PBE+D3 predicts that the (11-20) surface of InAlS3 [R3c] (12.6 Å film) has an IP of 6.11 eV.